formula, symmetry, system, method, remark, substitutional energy [eV]
wurtzite CdTe, No. 186, "Si(Te), substitution level 1/18", SOGGA, doubtful: it includes the strain energy of another functional's geometry, 3.15